Calculated properties

m-HfO2, Ca at the Hf position, N↑ − N↓ equivalent to 0 μB at q = 0 and 1 μB at q = -1, higher-lying local minimum at q = -1 / HSE06 hybrid DFT (remark: one charge is never the lowest (negative U); from an extrapolated curve; such values missed their lab check) / Franck–Condon shift dFC in charge state 0, from the geometry of charge state -1 2.95 eV
beta-Si3N4 in P63/m, Ge on N's site, on the N site with 3 Si neighbours at a mean 1.74 Å, net spin 1 μB at charge 0 and 0 μB at charge -1, in a metastable form at charge 0 / DD-r2SCAN (remark: one charge is never the lowest (negative U); it has rearranged away from the named sites; such values missed their lab check) / Franck–Condon shift dFC in charge state 0, from the geometry of charge state -1 1.15 eV / Franck–Condon shift dFC in charge state -1, from the geometry of charge state 0 1.36 eV
alpha-quartz SiO2 in P3221, Ir at the Si position, N↑ − N↓ equivalent to 3 μB at q = 0 and 2 μB at q = -1, higher-lying local minimum at q = -1 / DD-r2SCAN (remark: such values missed their lab check) / Franck–Condon shift dFC in charge state 0, from the geometry of charge state -1 1.09 eV / Huang–Rhys factor S for relaxation in charge state 0 from the geometry of charge state -1 33 / effective phonon energy ħΩ in charge state 0, along the 0/-1 configuration coordinate 25 meV / Franck–Condon shift dFC in charge state -1, from the geometry of charge state 0 1.06 eV / Huang–Rhys factor S for relaxation in charge state -1 from the geometry of charge state 0 31 / effective phonon energy ħΩ in charge state -1, along the 0/-1 configuration coordinate 26 meV